Computed values

aqueous [CdF3(OH)]²⁻, tetrahedral, singlet by B3LYP-D4/C-PCM with no outer waters → bond distance between Cd and F 2.172 Å, length of the Cd–O(H) bond 2.160 Å